{"compound": "amorphous-phase InGaZnO4", "system": "O atom (bonded to 2 In and 1 Ga; 3.58 Å from the defect) at an O vacancy holding one H (charge -1; as H on metal; the missing O was bonded to 2 Ga and 1 Zn; nearest metals In at 2.0 Å, In at 2.1 Å, In at 2.4 Å, Ga at 2.8 Å and Ga at 3.5 Å)", "method": "HSE06 on r2SCAN geometries", "remark": "such values missed their lab check; a learned potential made the glass; it may ionize in a larger cell; metals trap two of the electrons, and in HSE06 such forms are almost never as stable as charge +1", "C_Q(¹⁷O) [MHz]": 4.50}